Calculated properties

Formula  Space group  Case  Method  Result
TlGd(SeO4)2  P-3m1  155Gd Mössbauer spectrum  DFT-r2SCAN  Gd isomer shift relative to the SmPd₃ source 0.58 mm/s; Gd quadrupole coupling constant -1.56 mm/s; principal EFG component Vzz at the Gd site -3.53 ×10²¹ V/m²; asymmetry parameter η of the Gd EFG tensor 0.00
GdO₂H₂I  #11  Gd-155 Moessbauer spectrometry  r2SCAN+rVV10  Gd isomer shift relative to the SmPd₃ source 0.57 mm/s; Gd quadrupole coupling constant 7.28 mm/s; principal EFG component Vzz at the Gd site 16.5 ×10²¹ V/m²; asymmetry parameter η of the Gd EFG tensor 0.30
TlGdP₂O₈  #119  Gd-155 Moessbauer spectrometry  DFT-r2SCAN  Gd isomer shift relative to the SmPd₃ source 0.58 mm/s; Gd quadrupole coupling constant -4.30 mm/s; principal EFG component Vzz at the Gd site -9.76 ×10²¹ V/m²; asymmetry parameter η of the Gd EFG tensor 0.00
GdCu  Pm-3m  155Gd Mössbauer spectrum  DFT-r2SCAN  Gd isomer shift relative to the SmPd₃ source 0.10 mm/s; Gd quadrupole coupling constant -1.10 mm/s; principal EFG component Vzz at the Gd site -2.50 ×10²¹ V/m²; asymmetry parameter η of the Gd EFG tensor 0.00
GaGdF₆  #148  Gd-155 Moessbauer spectrometry  DFT-r2SCAN  Gd isomer shift relative to the SmPd₃ source 0.60 mm/s; Gd quadrupole coupling constant -0.82 mm/s; principal EFG component Vzz at the Gd site -1.87 ×10²¹ V/m²; asymmetry parameter η of the Gd EFG tensor 0.00
Al₃GdSrO₇  #35  Gd-155 Moessbauer spectrometry  DFT-r2SCAN  Gd isomer shift relative to the SmPd₃ source 0.59 mm/s; Gd quadrupole coupling constant -11.53 mm/s; principal EFG component Vzz at the Gd site -26.2 ×10²¹ V/m²; asymmetry parameter η of the Gd EFG tensor 0.33
GdSi2  I41/amd  155Gd Mössbauer spectrum  DFT-r2SCAN  Gd isomer shift relative to the SmPd₃ source 0.67 mm/s; Gd quadrupole coupling constant 0.84 mm/s; principal EFG component Vzz at the Gd site 1.91 ×10²¹ V/m²; asymmetry parameter η of the Gd EFG tensor 0.07
GdK₃P₂S₈  #4  Gd-155 Moessbauer spectrometry  r2SCAN+rVV10  Gd isomer shift relative to the SmPd₃ source 0.58 mm/s; Gd quadrupole coupling constant -4.80 mm/s; principal EFG component Vzz at the Gd site -10.9 ×10²¹ V/m²; asymmetry parameter η of the Gd EFG tensor 0.15
cubic double perovskite barium gadolinium niobate  -  Gd-155 Moessbauer spectrometry  DFT-r2SCAN  Gd isomer shift relative to the SmPd₃ source 0.43 mm/s; Gd quadrupole coupling constant 0.00 mm/s
orthorhombic Gd-123  -  Gd-155 Moessbauer spectrometry  DFT-r2SCAN  Gd isomer shift relative to the SmPd₃ source 0.54 mm/s; Gd quadrupole coupling constant -2.85 mm/s; principal EFG component Vzz at the Gd site -6.48 ×10²¹ V/m²; asymmetry parameter η of the Gd EFG tensor 0.51
InZnGdTe₃  #63  Gd-155 Moessbauer spectrometry  r2SCAN+rVV10  Gd isomer shift relative to the SmPd₃ source 0.54 mm/s; Gd quadrupole coupling constant 1.97 mm/s; principal EFG component Vzz at the Gd site 4.47 ×10²¹ V/m²; asymmetry parameter η of the Gd EFG tensor 0.51
KGd(SO₄)₂·H₂O  #14  Gd-155 Moessbauer spectrometry  DFT-r2SCAN  Gd isomer shift relative to the SmPd₃ source 0.61 mm/s; Gd quadrupole coupling constant 2.41 mm/s; principal EFG component Vzz at the Gd site 5.48 ×10²¹ V/m²; asymmetry parameter η of the Gd EFG tensor 0.77
Cu₅Gd  #216  Gd-155 Moessbauer spectrometry  DFT-r2SCAN  Gd isomer shift relative to the SmPd₃ source 0.21 mm/s; Gd quadrupole coupling constant -0.07 mm/s; principal EFG component Vzz at the Gd site -0.16 ×10²¹ V/m²; asymmetry parameter η of the Gd EFG tensor 0.00
V₂GdSmO₈  #119  Gd-155 Moessbauer spectrometry  DFT-r2SCAN  Gd isomer shift relative to the SmPd₃ source 0.61 mm/s; Gd quadrupole coupling constant 2.13 mm/s; principal EFG component Vzz at the Gd site 4.83 ×10²¹ V/m²; asymmetry parameter η of the Gd EFG tensor 0.00
Cu₂GdLaO₂S₂  #99  Gd-155 Moessbauer spectrometry  DFT-r2SCAN  Gd isomer shift relative to the SmPd₃ source 0.53 mm/s; Gd quadrupole coupling constant 6.50 mm/s; principal EFG component Vzz at the Gd site 14.8 ×10²¹ V/m²; asymmetry parameter η of the Gd EFG tensor 0.00
NaGdN₄H₈  #15  Gd-155 Moessbauer spectrometry  DFT-r2SCAN  Gd isomer shift relative to the SmPd₃ source 0.40 mm/s; Gd quadrupole coupling constant -2.86 mm/s; principal EFG component Vzz at the Gd site -6.49 ×10²¹ V/m²; asymmetry parameter η of the Gd EFG tensor 0.95
Heusler InAu₂Gd  -  Gd-155 Moessbauer spectrometry  DFT-r2SCAN  Gd isomer shift relative to the SmPd₃ source 0.46 mm/s; Gd quadrupole coupling constant -0.05 mm/s
CrGdI₆  #5  Gd-155 Moessbauer spectrometry  r2SCAN+rVV10  Gd isomer shift relative to the SmPd₃ source 0.51 mm/s; Gd quadrupole coupling constant 1.31 mm/s; principal EFG component Vzz at the Gd site 2.98 ×10²¹ V/m²; asymmetry parameter η of the Gd EFG tensor 0.40
YGdO₃  #62  Gd-155 Moessbauer spectrometry  DFT-r2SCAN  Gd isomer shift relative to the SmPd₃ source 0.52 mm/s; Gd quadrupole coupling constant -10.14 mm/s; principal EFG component Vzz at the Gd site -23.0 ×10²¹ V/m²; asymmetry parameter η of the Gd EFG tensor 0.81
Zn₂YGdAs₂O₂  #99  Gd-155 Moessbauer spectrometry  DFT-r2SCAN  Gd isomer shift relative to the SmPd₃ source 0.52 mm/s; Gd quadrupole coupling constant 6.55 mm/s; principal EFG component Vzz at the Gd site 14.9 ×10²¹ V/m²; asymmetry parameter η of the Gd EFG tensor 0.00
α-Gd₂NCl₃  -  Gd-155 Moessbauer spectrometry  DFT-r2SCAN  Gd isomer shift relative to the SmPd₃ source 0.54 mm/s; Gd quadrupole coupling constant 7.60 mm/s; principal EFG component Vzz at the Gd site 17.3 ×10²¹ V/m²; asymmetry parameter η of the Gd EFG tensor 0.59
GdPoCl  #129  Gd-155 Moessbauer spectrometry  r2SCAN+rVV10  Gd isomer shift relative to the SmPd₃ source 0.66 mm/s; Gd quadrupole coupling constant -0.75 mm/s; principal EFG component Vzz at the Gd site -1.69 ×10²¹ V/m²; asymmetry parameter η of the Gd EFG tensor 0.02
MgGdKSe₃  #63  Gd-155 Moessbauer spectrometry  r2SCAN+rVV10  Gd isomer shift relative to the SmPd₃ source 0.51 mm/s; Gd quadrupole coupling constant 4.43 mm/s; principal EFG component Vzz at the Gd site 10.1 ×10²¹ V/m²; asymmetry parameter η of the Gd EFG tensor 0.36
Tc₂GdP₂  #139  Gd-155 Moessbauer spectrometry  DFT-r2SCAN  Gd isomer shift relative to the SmPd₃ source 0.48 mm/s; Gd quadrupole coupling constant -7.24 mm/s; principal EFG component Vzz at the Gd site -16.4 ×10²¹ V/m²; asymmetry parameter η of the Gd EFG tensor 0.00